Ruddlesden-Popper Ca5Sn4O13, stress-free, space group Cmc21, the ideal Ruddlesden-Popper cell's axes a ≤ b, single domain at 0 K and fixed strain; DFT-LDA (remark: not checked against measurements); effective dielectric constant along the c axis over a ±1 MV/cm field range: 17.5; induced polarization along c at 1 MV/cm: 1.46 μC/cm2; dielectric energy density at an applied field of 1 MV/cm in the c direction: 0.73 J/cm³
anatase TiO2 supercell of 12 formula units with 2 Zn and 4 Sb substituting for Ti, lowest arrangement found, stress-free, space group Cc, the ideal anatase cell's axes a ≤ b, single domain at 0 K and fixed strain; GGA-PBEsol (remark: the same calculation in r2SCAN+rVV10 missed its lab check); b-axis large-signal dielectric constant κ for a ±1 MV/cm field swing: 37.0; change in b-axis polarization from 0 to 1 MV/cm, for the stiffer sign of the field: 3.17 μC/cm2; energy storage density at 1 MV/cm along b, in the stiffer direction: 1.56 J/cm³; P(1 MV/cm) − P(0) along the softer sense of b: 3.20 μC/cm2; energy storage density at 1 MV/cm along b, in the softer direction: 1.58 J/cm³
perovskite compound KTaO3, (111) film biaxially strained by -2%, R-3m structure, pseudo-cubic cell with a ≤ b ≤ c, single domain, clamped at constant strain, 0 K; r²SCAN+rVV10 with PBEsol's Born charges and ε∞ (remark: this method missed its lab check; the soft mode is very sensitive to the pseudopotentials); large-signal out-of-plane permittivity over ±1 MV/cm: 124; induced out-of-plane polarisation at a field of 1 MV/cm: 10.86 μC/cm2; dielectric energy storage density under a field of 1 MV/cm perpendicular to the film: 5.10 J/cm³
perovskite BaTiO3 with 1 Ce for Ti in 8 formula units, stress-free, space group R3m, pseudocubic axes a ≤ b ≤ c, single domain at 0 K and fixed strain; DFT-LDA (remark: the same calculation in r2SCAN+rVV10 missed its lab check; the cell is polar, so this may be a frozen ferroelectric's response); effective dielectric constant along the c axis over a ±1 MV/cm field range: 42.6; polarization change ΔP from 0 to 1 MV/cm along the stiffer of the ±c directions: 3.10 μC/cm2; stored energy density at 1 MV/cm along c (stiffer field polarity): 1.51 J/cm³; P(1 MV/cm) − P(0) along c in the softer sense: 4.27 μC/cm2; ESD at 1 MV/cm (along c, softer polarity): 2.35 J/cm³
perovskite BaZrO3 with 1 substitutional Zr_Ba and 1 V_Ba in 8 formula units, energetically lowest arrangement found, zero-stress geometry, Pmm2, pseudocubic a ≤ b ≤ c, monodomain at 0 K, strain-clamped; GGA-PBEsol (remark: not checked against measurements; the cell is polar, so this may be a frozen ferroelectric's response); b-axis large-signal dielectric constant κ for a ±1 MV/cm field swing: 37.9; P(1 MV/cm) − P(0) along b: 3.27 μC/cm2; energy stored per unit volume in a 1 MV/cm field parallel to b: 1.64 J/cm³
anatase TiO2 with 1 B for Ti and 1 interstitial H in 16 formula units, lowest arrangement found, stress-free, space group P1, the ideal anatase cell's axes a ≤ b, single domain at 0 K and fixed strain; r²SCAN+rVV10 with PBEsol's Born charges and ε∞ (remark: this method missed its lab check); relative permittivity ε_r in the a direction from the D–E chord between ±1 MV/cm: 53.0; P(1 MV/cm) − P(0) along a in the stiffer sense: 4.55 μC/cm2; ESD at 1 MV/cm along a (stiffer bias polarity): 2.26 J/cm³; induced polarization along the a axis at 1 MV/cm for the softer field polarity: 4.65 μC/cm2; W_st (1 MV/cm, E ∥ a, softer sense): 2.33 J/cm³
rock-salt SrO supercell with 4 of its 16 Sr atoms replaced by Mg, monodomain at 0 K and constant strain, one unstressed quasi-random configuration, SG P1, pseudocubic lattice parameters a ≤ b ≤ c; r²SCAN+rVV10 with PBEsol's Born charges and ε∞ (remark: not checked against measurements); relative permittivity ε_r in the a direction from the D–E chord between ±1 MV/cm: 23.9; P(1 MV/cm) − P(0) along a in the stiffer sense: 2.01 μC/cm2; ESD at 1 MV/cm along a (stiffer bias polarity): 1.00 J/cm³; induced polarization along the a axis at 1 MV/cm for the softer field polarity: 2.04 μC/cm2; W_st (1 MV/cm, E ∥ a, softer sense): 1.04 J/cm³
perovskite SrTiO3 with 1 Sr replaced by Ba and 1 Ti by Hf in a supercell of 8 formula units, one quasi-random cell, stress-free, space group R3, pseudocubic axes a ≤ b ≤ c, single domain at 0 K and fixed strain; GGA-PBEsol (remark: the same calculation in r2SCAN+rVV10 missed its lab check; seems to include a switch that may be irreversible; the cell is polar, so this may be a frozen ferroelectric's response; omits the quantum motion that keeps real SrTiO3 non-polar); effective dielectric constant along the c axis over a ±1 MV/cm field range: 236; polarization change ΔP from 0 to 1 MV/cm along the stiffer of the ±c directions: 5.95 μC/cm2; stored energy density at 1 MV/cm along c (stiffer field polarity): 2.74 J/cm³; P(1 MV/cm) − P(0) along c in the softer sense: 35.67 μC/cm2; ESD at 1 MV/cm (along c, softer polarity): 8.60 J/cm³
perovskite SrHfO3 with 2 substitutional Nd_Sr and 1 V_Sr in 8 formula units, minimum-energy configuration among those sampled, fully optimized, Pm symmetry, a ≤ b ≤ c in pseudocubic notation, monodomain, clamped-cell response at 0 K; r²SCAN+rVV10 with PBEsol's Born charges and ε∞ (remark: not checked against measurements); relative permittivity ε_r in the a direction from the D–E chord between ±1 MV/cm: 26.6; P(1 MV/cm) − P(0) along a in the stiffer sense: 2.25 μC/cm2; ESD at 1 MV/cm along a (stiffer bias polarity): 1.11 J/cm³; induced polarization along the a axis at 1 MV/cm for the softer field polarity: 2.28 μC/cm2; W_st (1 MV/cm, E ∥ a, softer sense): 1.14 J/cm³
Ruddlesden-Popper form of Ca5Ti4O13, mechanically clamped, single domain, 0 K, stress-free Cmc2_1 with a ≤ b along the ideal RP cell; DFT-LDA (remark: the same calculation in r2SCAN+rVV10 missed its lab check; the cell is polar, so this may be a frozen ferroelectric's response); b-axis large-signal dielectric constant κ for a ±1 MV/cm field swing: 107; change in b-axis polarization from 0 to 1 MV/cm, for the stiffer sign of the field: 9.07 μC/cm2; energy storage density at 1 MV/cm along b, in the stiffer direction: 4.03 J/cm³; P(1 MV/cm) − P(0) along the softer sense of b: 9.73 μC/cm2; energy storage density at 1 MV/cm along b, in the softer direction: 4.56 J/cm³
rutile-structured TiO2 with Ti-site co-substitution of 2 Al and 1 Mo per 16-f.u. supercell, Cm symmetry, lowest in energy of the configurations tested, zero-stress cell, axes as in ideal rutile (a ≤ b), single domain at constant strain and 0 K; GGA-PBEsol (remark: the same calculation in r2SCAN+rVV10 missed its lab check; functionals disagree on whether it's polar; the cell is polar, so this may be a frozen ferroelectric's response; undoped rutile TiO2 comes out much too soft); effective dielectric constant along the c axis over a ±1 MV/cm field range: 233; polarization change ΔP from 0 to 1 MV/cm along the stiffer of the ±c directions: 16.77 μC/cm2; stored energy density at 1 MV/cm along c (stiffer field polarity): 7.25 J/cm³; P(1 MV/cm) − P(0) along c in the softer sense: 24.25 μC/cm2; ESD at 1 MV/cm (along c, softer polarity): 10.78 J/cm³
Ruddlesden-Popper form of Sr4Zr3O10, monodomain P21/c phase under (001) epitaxial strain of -2%, referred to ideal Ruddlesden-Popper axes a ≤ b, fixed-strain response at 0 K; DFT-LDA (remark: not checked against measurements; the Ruddlesden-Popper cell can't hold tilts that may lower it); large-signal out-of-plane permittivity over ±1 MV/cm: 23.0; induced out-of-plane polarisation at a field of 1 MV/cm: 1.95 μC/cm2; dielectric energy storage density under a field of 1 MV/cm perpendicular to the film: 0.97 J/cm³
rutile TiO2 with 1 Ce for Ti in 16 formula units, stress-free, space group Cm, the ideal rutile cell's axes a ≤ b, single domain at 0 K and fixed strain; GGA-PBEsol (remark: the same calculation in r2SCAN+rVV10 missed its lab check; the rutile cell can't hold a distortion that may lower it; functionals disagree on how polar it is; the cell is polar, so this may be a frozen ferroelectric's response; its symmetry isn't settled; undoped rutile TiO2 comes out much too soft); b-axis large-signal dielectric constant κ for a ±1 MV/cm field swing: 363; change in b-axis polarization from 0 to 1 MV/cm, for the stiffer sign of the field: 31.83 μC/cm2; energy storage density at 1 MV/cm along b, in the stiffer direction: 8.59 J/cm³; P(1 MV/cm) − P(0) along the softer sense of b: 32.27 μC/cm2; energy storage density at 1 MV/cm along b, in the softer direction: 8.76 J/cm³
perovskite BaTiO3 with 1 Si for Ti in 8 formula units, stress-free, space group Cm, pseudocubic axes a ≤ b ≤ c, single domain at 0 K and fixed strain; r²SCAN+rVV10 with PBEsol's Born charges and ε∞ (remark: this method missed its lab check; functionals give different forms of the perovskite cell; functionals disagree on how polar it is; the cell is polar, so this may be a frozen ferroelectric's response); effective dielectric constant along the c axis over a ±1 MV/cm field range: 25.3; polarization change ΔP from 0 to 1 MV/cm along the stiffer of the ±c directions: 2.05 μC/cm2; stored energy density at 1 MV/cm along c (stiffer field polarity): 1.01 J/cm³; P(1 MV/cm) − P(0) along c in the softer sense: 2.25 μC/cm2; ESD at 1 MV/cm (along c, softer polarity): 1.15 J/cm³